Simulation summary

rev-vdW-DF2 predicts that Cs_ad on free-standing ML 2H-MoS2 (remark: depends on the cell's size; not checked against measurements) has a binding energy of the free neutral atom to the sheet (positive if bound) of 1.96 eV.